Computed values

TaTiN2 [I41/amd] by r2SCAN meta-GGA -> lattice constant a 4.325 Å, lattice constant c 8.662 Å
layered hexagonal ZnO doped with 25 cat% Ca, held flat, epitaxially strained to the (0001) plane of the wurtzite phase at +1% biaxial strain, single Zn36Ca12O48 SQS by r2SCAN meta-GGA (remark: not checked against measurements) -> lattice constant a 3.412 Å, lattice constant c 4.824 Å
ZnO [P63mc], wurtzite structure, under a constant hydrostatic tension of 2 GPa by RPBE -> lattice constant a 3.340 Å, lattice constant c 5.389 Å
Sc,H-codoped polar orthorhombic ZrO2 (Pca2₁) with Sc on 6.25% of cation sites and H on 3.12% of anion sites, 0 GPa, Zr30Sc2O62H2 quasirandom supercell, single configuration by HSE06 hybrid DFT (remark: not checked against measurements) -> lattice constant a 5.257 Å, lattice constant b 5.053 Å, lattice constant c 5.085 Å
a (111) superlattice of perovskite CaTiO3 and CaHfO3, 1 and 1 cation planes in turn, stress-free, space group P21/c, pseudocubic axes a ≤ b ≤ c by DFT (PBEsol) (remark: not checked against measurements) -> lattice constant a 3.883 Å, lattice constant b 3.896 Å, lattice constant c 3.896 Å, volume per formula unit 58.92 Å³, mean bond angle at the anions that join octahedra 149.4 degrees, largest deviation of a cell angle from 90° 1.6 degrees
zinc blende AlN with In on 16.7% of the cation sites and Y on 16.7% of the cation sites, stress-free, one quasi-random Al32In8Y8N48 cell by r2SCAN meta-GGA (remark: not checked against measurements) -> lattice constant a 4.615 Å
perovskite cell of 8 BaTiO3 units with co-substitution of 4 Ba by La and 4 Ti by Sc, monoclinic Cc, single special quasirandom structure at zero stress, pseudocubic axes a ≤ b ≤ c by DFT-LDA (remark: not checked against measurements) -> lattice constant a 3.961 Å, lattice constant b 3.961 Å, lattice constant c 3.988 Å, volume per formula unit 62.57 Å³, mean bond angle at the anions that join octahedra 162.5 degrees, largest deviation of a cell angle from 90° 0.4 degrees
Y,H-codoped polar orthorhombic HfO2 (Pca2₁) with Y on 6.25% of cation sites and H on 3.12% of anion sites, 0 GPa, Hf30Y2O62H2 quasirandom supercell, single configuration by HSE06 hybrid DFT (remark: not checked against measurements) -> lattice constant a 5.253 Å, lattice constant b 5.048 Å, lattice constant c 5.082 Å
AlFe [Pm-3m] by r2SCAN meta-GGA (remark: a lower, probably false magnetic state was set aside) -> lattice constant a 2.840 Å; vs expt.: a = 2.895 Å (cubic, cP2)
lithium and tantalum co-doped zinc blende AlN, 12.5 at.% Li and 12.5 at.% Ta on the cation sublattice, 0 GPa, Al36Li6Ta6N48 quasirandom supercell, single configuration by DFT (PBEsol) (remark: not checked against measurements) -> lattice constant a 4.451 Å
polar orthorhombic (Pca21) ZrO2 with Nd on 6.25% of the cation sites and compensating vacancies on 1.56% of the O sites, (111) film at -2% biaxial strain, one quasi-random Zr30Nd2O63 cell by DFT-LDA (remark: not checked against measurements) -> lattice constant a 5.166 Å, lattice constant b 5.034 Å, lattice constant c 5.066 Å
GaN in the NaCl (B1) structure containing 12.5% magnesium and 12.5% germanium on the metal sites, 0 GPa, Ga36Mg6Ge6N48 quasirandom supercell, single configuration by r2SCAN meta-GGA (remark: not checked against measurements) -> lattice constant a 4.225 Å
zinc-blende-type ZnO alloyed with Ga, with cation-site fractions of 4.17% Ga and 2.08% compensating vacancies, 0 GPa, Zn45Ga2O48 quasirandom supercell, single configuration by DFT-LDA -> lattice constant a 4.489 Å
Zn0.67Mg0.33O in the flat-layer P6_3/mmc-type hexagonal structure (planarity imposed), cation sites 8.33% occupied by La and 4.17% vacant for charge neutrality, 0 GPa, Zn26Mg16La4O48 quasirandom supercell, single configuration by r2SCAN meta-GGA (remark: not checked against measurements) -> lattice constant a 3.521 Å, lattice constant c 4.400 Å
Al-doped ferroelectric ZrO2 (Pca21, 12.5% cation substitution, 3.12% of O sites vacant for charge compensation) with dopants filling adjacent (001) cation planes one after another, variable-cell relaxation to zero stress, Zr28Al4O62 supercell by r2SCAN meta-GGA (remark: not checked against measurements; the polar phase is strongly distorted) -> lattice constant a 5.275 Å, lattice constant b 5.045 Å, lattice constant c 5.059 Å
vacancy-compensated Ag-doped Pca2₁ Hf0.5Zr0.5O2, Ag on 6.25% of cation sites and vacancies on 4.69% of O sites, 0 GPa, Hf15Zr15Ag2O61 quasirandom supercell, single configuration by r2SCAN meta-GGA (remark: not checked against measurements) -> lattice constant a 5.250 Å, lattice constant b 5.060 Å, lattice constant c 5.114 Å
strontium and titanium co-doped AlN, hexagonal BN-like polymorph with planarity enforced, 8.33% and 8.33% of cation sites respectively, 0 GPa, Al40Sr4Ti4N48 quasirandom supercell, single configuration by DFT-LDA (remark: not checked against measurements) -> lattice constant a 3.364 Å, lattice constant c 4.251 Å
rocksalt-structured ZnO with substitutional Y (12.5% of cation sites) and charge-compensating cation vacancies (6.25% of cation sites), 0 GPa, Zn39Y6O48 quasirandom supercell, single configuration by r2SCAN+rVV10 (remark: not checked against measurements) -> lattice constant a 4.340 Å
perovskite SrZrO3 with 1 V_Zr + 2 V_O per 8 f.u., lowest-energy configuration found, zero stress, space group P1, pseudocubic axes with a ≤ b ≤ c by DFT (PBEsol) (remark: not checked against measurements; the perovskite cell is partly reconstructed) -> lattice constant a 4.001 Å, lattice constant b 4.172 Å, lattice constant c 4.229 Å, volume per formula unit 70.58 Å³, mean bond angle at the anions that join octahedra 153.0 degrees, largest deviation of a cell angle from 90° 0.7 degrees
zinc and titanium co-doped zinc blende Al0.75Sc0.25N, 8.33 at.% Zn and 8.33 at.% Ti on the cation sublattice, 0 GPa, Al28Sc12Ti4Zn4N48 quasirandom supercell, single configuration by DFT (PBEsol) (remark: not checked against measurements) -> lattice constant a 4.525 Å
magnesium and zirconium co-doped GaN, hexagonal BN-like polymorph with planarity enforced, 8.33% and 8.33% of cation sites respectively, epitaxially strained to the (0001) plane of the wurtzite phase at +2% biaxial strain, single Ga40Mg4Zr4N48 SQS by r2SCAN+rVV10 (remark: not checked against measurements) -> lattice constant a 3.297 Å, lattice constant c 4.804 Å
Zr-site-substituted SrZrO3 in the perovskite structure (6 Sn per 8 f.u.), unstressed P21/m structure, one quasi-random configuration, a ≤ b ≤ c in pseudocubic notation by DFT (PBEsol) (remark: not checked against measurements) -> lattice constant a 4.055 Å, lattice constant b 4.055 Å, lattice constant c 4.057 Å, volume per formula unit 66.71 Å³, mean bond angle at the anions that join octahedra 156.2 degrees, largest deviation of a cell angle from 90° 0.3 degrees
sphalerite-type AlN with 12.5% Ca occupancy of the cation sites and a compensating vacancy fraction of 4.17% on the N sites, 0 GPa, Al42Ca6N46 quasirandom supercell, single configuration by DFT-LDA (remark: not checked against measurements) -> lattice constant a 4.437 Å
layered hexagonal (held flat) ZnO with Li on 8.33% of the cation sites and Y on 8.33% of the cation sites, stress-free, one quasi-random Zn40Li4Y4O48 cell by DFT-LDA (remark: not checked against measurements) -> lattice constant a 3.406 Å, lattice constant c 4.472 Å
sodium-substituted bulk ZnO in the graphite-like hexagonal phase (sheets held planar, 8.33% of cations substituted, compensated by removing 4.17% of the oxygen), 0 GPa, Zn44Na4O46 quasirandom supercell, single configuration by DFT (PBEsol) (remark: not checked against measurements) -> lattice constant a 3.451 Å, lattice constant c 4.461 Å
zinc and hafnium co-doped AlN, hexagonal BN-like polymorph with planarity enforced, 8.33% and 8.33% of cation sites respectively, epitaxially strained to the (0001) plane of the wurtzite phase at -3% biaxial strain, single Al40Zn4Hf4N48 SQS by r2SCAN meta-GGA (remark: not checked against measurements) -> lattice constant a 3.071 Å, lattice constant c 4.824 Å
BeSe [F-43m] by r2SCAN meta-GGA -> lattice constant a 5.167 Å; vs expt.: a = 5.14 Å (cF8)
rock salt GaN with Zn on 25% of the cation sites and Mo on 8.33% of the cation sites, stress-free, one quasi-random Ga32Zn12Mo4N48 cell by DFT (PBEsol) (remark: not checked against measurements) -> lattice constant a 4.278 Å
perovskite BaZrO3 with 2 Nb for Zr and 1 Ba vacancy in 8 formula units, lowest arrangement found, stress-free, space group R-3m, pseudocubic axes a ≤ b ≤ c by r2SCAN+rVV10 (remark: not checked against measurements) -> lattice constant a 4.150 Å, lattice constant b 4.150 Å, lattice constant c 4.150 Å, volume per formula unit 71.46 Å³, mean bond angle at the anions that join octahedra 174.9 degrees, largest deviation of a cell angle from 90° 0.2 degrees
zinc and zirconium co-doped AlN, hexagonal BN-like polymorph with planarity enforced, 16.7% and 16.7% of cation sites respectively, epitaxially strained to the (0001) plane of the wurtzite phase at -3% biaxial strain, single Al32Zn8Zr8N48 SQS by DFT (PBEsol) (remark: not checked against measurements) -> lattice constant a 3.128 Å, lattice constant c 4.979 Å
layered hexagonal (held flat) AlN with Li on 2.08% of the cation sites and Hf on 4.17% of the cation sites, stress-free, one quasi-random Al45Hf2LiN48 cell by r2SCAN meta-GGA (remark: not checked against measurements) -> lattice constant a 3.315 Å, lattice constant c 4.176 Å
Al3Nb [I4/mmm], D022, at a fixed pressure of −2 GPa (hydrostatic tension) by r2SCAN meta-GGA -> lattice constant a 3.851 Å, lattice constant c 8.618 Å